Calculations on H$_4$MnO$_2$BrCl (space group Cm, no. 8) (ε = +1.5% along [010], all other strain components zero) with PBE (remark: doubtful) yield a hole conductivity effective mass (directional harmonic mean) of 2.057 m_e.
With r²SCAN, we obtain for Al$_4$P$_3$As (space group Amm2, no. 38) a formation enthalpy of -0.71 eV per atom.
Calculations on a 2D form of AlPN$_2$ (under an in-plane biaxial strain of -0.8%) with PBE+D4 yield an electron affinity (EA) of 4.18 eV.
With PBEsol, we obtain for AlTiNbO6 (space group P42nm) (+3% uniaxial strain along [110], other dimensions held) a calculated band gap of 1.90 eV.